Simulation summary

With hybrid DFT (HSE06), we obtain for a substitutional potassium impurity at the indium site in zinc blende InP (charge -2, K relaxed off the site) an interatomic distance from K to each of its 3 nearest P among the neighbours of K and of its original site of 2.93 Å, a spring constant for stretching between potassium and each of the 3 closest phosphorus atoms adjacent to it or to its initial position of 3.0 eV/Å², an interatomic distance between K and the 4th nearest of the phosphorus atoms neighboring it or its starting position of 2.97 Å and a K–P bond-stretching force constant (4th closest P atom among the neighbours of K and of its original site) of 2.9 eV/Å².